Calculated properties

Calculations on BaSrMgWO$_6$ (space group F$\bar{4}$3m) with G0W0 with the Bethe-Salpeter equation (from r2SCAN) yield a calculated optical bandgap at the G0W0/BSE level of 3.73 eV, a lowest G₀W₀-BSE excitation energy at Q = 0 of 3.80 eV and a calculated exciton binding energy included in the optical gap of 1.10 eV.
Calculations on the (110) surface plane of CaPb$_7$ (space group Fm$\bar{3}$m) with r2SCAN yield a surface formation energy of 0.40 J m⁻².
With the RPA on formation and cohesion (on r2SCAN's orbitals), we obtain for Ti$_3$ZnO (space group Pm$\bar{3}$m) (remark: from hcp Ti) a RPA formation energy of -1.16 eV/atom.
Calculations on Sc$_2$Ni$_{12}$P$_7$ (space group P$\bar{6}$) (compare: mixture) with RPBE against the same mixture yield an energy above the competing-phase mixture (RPBE) of -27 meV atom⁻¹.